According to DFT-LDA, antipolar orthorhombic (Pbca) ZrO2 with Sc on 3.12% of the cation sites and Nb on 3.12% of the cation sites (stress-free, one quasi-random Zr30ScNbO64 cell) (remark: not checked against measurements) has an energy difference from the polar Pca2_1 phase, E − E(Pca2_1) of -13.2 meV per formula unit. According to DFT-LDA, tetragonal (P42/nmc) HfO2 with Mn on 6.25% of the cation sites and compensating vacancies on 3.12% of the O sites (stress-free, one quasi-random Hf30Mn2O62 cell) (remark: the same calculation in r2SCAN+rVV10 missed its lab check; the tetragonal cell is distorted, and is tetragonal only on average) has an energy difference from the polar Pca2_1 phase, E − E(Pca2_1) of 9.9 meV per formula unit. At the DFT-LDA level, scandium and tantalum co-doped tetragonal-phase ZrO₂ (P42/nmc), at 3.12% and 3.12% of cation sites, respectively (stress-free, one quasi-random Zr30ScTaO64 cell) (remark: the same calculation in r2SCAN+rVV10 missed its lab check) shows an energy difference from the polar Pca2_1 phase, E − E(Pca2_1) of 14.4 meV per formula unit. According to DFT-LDA, Sc-doped t-Hf₀.₅Zr₀.₅O₂ (P42/nmc) with 6.25% cation substitution, 1.56% charge-compensating and 1.56% uncompensated O vacancies per O site (stress-free, one quasi-random Hf15Zr15Sc2O62 cell) (remark: the same calculation in r2SCAN+rVV10 missed its lab check) has an energy difference from the polar Pca2_1 phase, E − E(Pca2_1) of 12.0 meV per formula unit.